First-principles data

1. Sc2InGaO6 (scandium indium gallium oxide) (R3, rhombohedral), v_In (q = 0), supercell of 40 atoms: DFT (PBEsol) mean outward relaxation of the nearest neighbours around the defect 0.187 angstrom, maximum host-atom displacement 0.241 angstrom